BaAu$_3$Ga$_4$(110) slab in P4/mmm by DFT (r2SCAN) → workfunction 3.7 eV
AuAlS2 in R-3m by r2SCAN+rVV10 → total magnetic moment per atom 0.0 μB/atom
TaNb$_{29}$O$_{31}$ in P4 by DFT (r2SCAN) → total magnetic moment per atom 0.0 μB/atom
CoSi$_4$ in I4/mmm by DFT (r2SCAN) → total magnetic moment per atom 0.0 μB/atom